Sb/TiC(100) (single adatom, bare surface) by r²SCAN+rVV10 -> nearest-neighbour distance to C at the preferred adsorption site 2.34 angstrom, adatom height at the lowest-energy site, relative to the outermost atom of the clean surface 1.96 angstrom, Bader charge at the most stable site 0.27 e, abs(ms) of the adatom from Hirshfeld partitioning, lowest-energy adsorption site 0.00 μB
single Ta adatom on 3%-biaxially-tensile-strained graphene by r²SCAN+rVV10 -> nearest-neighbour distance to C at the saddle point for the most facile hop 2.26 angstrom, height above the topmost atom of the clean surface at the saddle point of the lowest-barrier hop 2.09 angstrom, atoms-in-molecules (AIM) charge at the saddle point of the minimum-barrier hop 0.70 e, magnitude of the adatom's Hirshfeld magnetic moment (spin only) at the easiest hop's transition state 3.50 μB